Computed values

r²SCAN+rVV10 on rescaled PBEsol geometries run on TiN (Fm-3m), (221) surface, unreconstructed, vicinal to Ti-ended (111), second lowest-energy edge termination in PBEsol at midway chemical potentials, whose least coordinated atom is Ti with 2 neighbours, with 0.33 fewer N atoms per period than the crystal and its terraces would have (remark: not checked against measurements; run without spin, though a magnetic state lies lower) finished: WF = 4.10 eV; vs measured: TiN (Fm-3m): work function = 4.7 eV
LDA on rescaled PBEsol geometries run on Pt (Fm-3m), (11 -1 1) facet, stepped surface with (100) terraces, unreconstructed (remark: not checked against measurements) finished: WF = 5.98 eV